Q: What does r2SCAN+rVV10 give for CsVN2 (space group Cmce)?
A: The volume per atom is 19.9 Å³ per atom.

Task: estimate the r2SCAN result for Ti2VSb (space group Ama2).
Answer: density ρ 6.58 g/cm³, formation energy ΔE<sub>cp</sub> relative to the most competing phases 52 meV per atom, cohesion energy 4.50 eV atom⁻¹ and density of states at the Fermi level 1.09 per eV per atom

Q: What does r2SCAN give for Mn<sub>5</sub>P<sub>2</sub>Se<sub>2</sub> (space group Pccm)?
A: The volume per atom is 21.2 Å³ per atom.

Task: estimate the r2SCAN+U result for CuCoMnF6 (space group Pc).
Answer: density ρ 4.85 g/cm³ and formation energy ΔE<sub>cp</sub> relative to the most competing phases 33 meV per atom

Task: estimate the r2SCAN result for Li4Ca3V2N6 (space group C2/m).
Answer: ΔH<sub>f</sub> -1.13 eV atom⁻¹

Task: estimate the r2SCAN result for Cd<sub>2</sub>(CN<sub>2</sub>)Cl<sub>2</sub> (space group C2/m).
Answer: elastic shear modulus 22 GPa and Young's modulus (Y) 59 GPa

Q: What does r2SCAN give for Fe<sub>2</sub>IrTcO<sub>8</sub> (space group C2)?
A: The magnetization M is 0.69 μ_B/atom.

Task: estimate the the learned potential PET-OMATPES, at its own relaxed structure and not DFT's result for MnNi<sub>2</sub>N (space group P4/nmm).
Answer: mean atomic volume of the MLFF-optimized structure 10.11 Å³ per atom, MLIP formation energy (MLIP-relaxed structures) -0.220 eV atom⁻¹ and formation energy with respect to competing phases, with relaxations and energies from the same ML interatomic potential 77 meV per atom

Task: estimate the r2SCAN result for Gd4C2SeF2 (space group R-3m).
Answer: magnetization M 0.00 μ_B/atom

Q: What does HSEsol give for Cs<sub>2</sub>GaH<sub>3</sub> (space group P6<sub>3</sub>mc)?
A: The volume per atom is 24.9 Å³ per atom.

Q: What does r2SCAN+rVV10 give for CoC<sub>2</sub>N<sub>2</sub>H<sub>8</sub>(C<sub>2</sub>O<sub>4</sub>) (space group C2/m)?
A: The maximum spin polarization of the current over all directions is 0.0 %, the largest altermagnetic splitting between spin-up and spin-down bands is 0.00 eV and the average AM spin splitting is 0.000 eV.

Q: What does r2SCAN+rVV10 give for KVCl<sub>3</sub> (space group P6<sub>3</sub>/mmc)?
A: The density ρ is 2.72 g/cm³, the formation energy ΔE<sub>cp</sub> relative to the most competing phases is -16 meV per atom and the cohesion energy is 3.96 eV atom⁻¹.

Q: What does PBE give for TaFeSi (space group Pnma)?
A: The magnetization M is 0.00 μ_B/atom.

Q: What does HSE06+D3 give for Cu2PdI4 (space group P-1) (no spin)?
A: The calculated energy gap is 0.89 eV.

Task: estimate the r2SCAN result for KVO<sub>2</sub> (space group P4<sub>1</sub>2<sub>1</sub>2).
Answer: max. atomic moment 1.45 μB, μ_0M_s 0.36 T, modulus of the electron spin polarization P(E<sub>F</sub>) 100 % and E(lowest non-FM order) − E(FM) 10 meV per magnetic atom

Q: What does r2SCAN give for Fe<sub>11</sub>Co<sub>3</sub>Sn<sub>2</sub> (space group Pm-3m)?
A: The ΔH<sub>f</sub> is 0.07 eV atom⁻¹.

Task: estimate the HSE06 result for wurtzite BAs (space group P63mc).
Answer: calculated energy gap 1.78 eV
In experiments on BAs (zincblende, F-43m), the band gap is 1.82 eV.

Q: What does r2SCAN+U give for Sr3CoO5 (space group I4/mcm)?
A: The max. atomic moment is 2.94 μB, the μ_0M_s is 0.00 T and the E(lowest non-FM order) − E(FM) is -4 meV per magnetic atom.

Task: estimate the HSEsol result for Li<sub>4</sub>Sr<sub>3</sub>Ge<sub>2</sub>N<sub>6</sub> (space group C2/m).
Answer: calculated E<sub>g</sub>^dir 3.58 eV and density ρ 4.59 g/cm³

Task: estimate the r2SCAN result for MgRuSi (space group P-62m).
Answer: incompressibility 151 GPa

Task: estimate the PBE result for LuB<sub>12</sub> (space group Fm-3m).
Answer: volume per atom 8.0 Å³ per atom

Q: What does r2SCAN give for cubic double perovskite Pb<sub>2</sub>ScTaO<sub>6</sub>?
A: The magnetization M is 0.00 μ_B/atom.

Q: What does r2SCAN give for SrPd<sub>2</sub>O<sub>4</sub> (space group I4<sub>1</sub>/a)?
A: The max. atomic moment is 0.47 μB, the μ_0M_s is 0.25 T, the modulus of the electron spin polarization P(E<sub>F</sub>) is 84 % and the E(lowest non-FM order) − E(FM) is 31 meV per magnetic atom.

Q: What does r2SCAN give for LaRhSb (space group P6<sub>3</sub>/mmc)?
A: The density ρ is 8.02 g/cm³, the formation energy ΔE<sub>cp</sub> relative to the most competing phases is 27 meV per atom, the cohesion energy is 5.05 eV atom⁻¹ and the density of states at the Fermi level is 1.14 per eV per atom.

Q: What does r2SCAN give for the (111) surface of Ni2NbAl (space group Fm-3m) (no spin)?
A: The surface energy σ is 2.22 J m-2.

Q: What does r2SCAN give for TlCuFeSe2 (space group I-4m2)?
A: The magnetization M is 0.00 μ_B/atom.

Task: estimate the r2SCAN+U result for VO (space group P3m1).
Answer: calculated energy gap 2.25 eV

Q: What does PBE give for Pd9In (space group I4/mmm)?
A: The density ρ is 10.85 g/cm³, the formation energy ΔE<sub>cp</sub> relative to the most competing phases is 126 meV per atom, the cohesion energy is 3.64 eV atom⁻¹ and the density of states at the Fermi level is 1.28 per eV per atom.

Task: estimate the r2SCAN+rVV10 result for Y<sub>2</sub>Te<sub>3</sub> (space group R-3m).
Answer: ΔH<sub>f</sub> -1.61 eV atom⁻¹

Task: estimate the r2SCAN+rVV10 with independent particles and HSE06's gap, at long wavelengths result for zinc-blende CdTe (space group F-43m) (gap: HSE06, wavelength: 589, thickness: 500).
Answer: long-wavelength refractive index (IPA) 2.68 and IPA birefringence Δn(0) in the static limit 0.000
In the lab, it shows a refractive index of 2.6 (at 10000 nm).

Q: What does r2SCAN+U give for Sr<sub>3</sub>YFe<sub>4</sub>O<sub>12</sub> (space group Amm2)?
A: The volume per atom is 12.1 Å³ per atom.

Q: What does HSE06 give for Ba<sub>3</sub>NbVO<sub>8</sub> (space group R3m)?
A: The calculated energy gap is 5.53 eV.